First-principles data

rev-vdW-DF2 run on bare rutile SnO2(110), ordered monolayer of the sulfonic acid C8H18O3S (R-SO3H → RSO3* + H*, R = octyl, H* on a surface anion), surface density 2.33 molecules per nm², 1 in each cell (remark: this kind of calculation missed its lab check; sensitive to the slab's thickness; such changes were mostly too negative) finished: change in work function on coating (the step in the vacuum level, with no band bending) = -1.21 eV
rev-vdW-DF2 run on bare Al(111) surface, ordered monolayer of the thiol C8H18S (R-SH → RS* + ½ H2, R = octyl), surface density 3.63 molecules per nm², 1 in each cell (remark: this kind of calculation missed its lab check; such changes were mostly too negative; a thicker slab binds a little more weakly) finished: change in work function on coating = -0.86 eV
BEEF-vdW on rev-vdW-DF2 geometries run on pristine (1-102) face of the α polymorph of Al2O3, ordered monolayer of the carboxylic acid C11H5F17O2 (R-COOH → RCOO* + H*, R = 1H,1H,2H,2H-perfluorodecyl, H* on a surface anion), surface density 2.74 molecules per nm², 2 in each cell (remark: this kind of calculation missed its lab check; such changes were mostly too negative) finished: change in work function on coating (the step in the vacuum level, with no band bending) = -0.28 eV
optB88-vdW on rev-vdW-DF2 geometries run on bare tetragonal SrTiO3(001), TiO2-ended, ordered monolayer of the carboxylic acid C7H6O2 (R-COOH → RCOO* + H*, R = phenyl, H* on a surface anion), surface density 4.95 molecules per nm², 3 in each cell (remark: this kind of calculation missed its lab check; such changes were mostly too negative) finished: change in work function on coating (the step in the vacuum level, with no band bending) = -1.13 eV
r2SCAN+rVV10 on rev-vdW-DF2 geometries run on α-quartz SiO2(0001) surface with a geminal silanol density of 9.7 nm⁻², ordered monolayer of the silanetriol C11H27NO3Si (O-H* + R-Si(OH)3 → O-Si(OH)2R* + H2O, R = 11-aminoundecyl), surface density 3.25 molecules per nm², 2 in each cell (remark: this kind of calculation missed its lab check; such changes were mostly too negative; the silanes aren't cross-linked) finished: change in work function on coating (the step in the vacuum level, with no band bending) = 0.37 eV
BEEF-vdW on rev-vdW-DF2 geometries run on bare WC(0001), ending in W, ordered monolayer of the phosphonic acid C6H7O3P (R-PO(OH)2 → RPO3H* + ½ H2, R = phenyl), surface density 3.9 molecules per nm², 2 in each cell (remark: this kind of calculation missed its lab check; such changes were mostly too negative) finished: change in work function on coating = -2.72 eV
r2SCAN+rVV10 on rev-vdW-DF2 geometries run on Ge(100)-(2×1):H with one H per dimer Ge, ordered monolayer of the alkene C13H27N (Ge-H* + R-CH=CH2 → Ge-CH2CH2R*, R = 11-aminoundecyl), surface density 3.13 molecules per nm², 1 in each cell (remark: this kind of calculation missed its lab check; such changes were mostly too negative) finished: change in work function on coating (the step in the vacuum level, with no band bending) = -1.31 eV
r2SCAN+rVV10 on rev-vdW-DF2 geometries run on bare Ta(110), ordered monolayer of the alcohol C8H18O (R-OH → RO* + ½ H2, R = octyl), 5.21 molecules per nm², 2 per cell (remark: this kind of calculation missed its lab check; such changes were mostly too negative) finished: change in work function on coating = -2.81 eV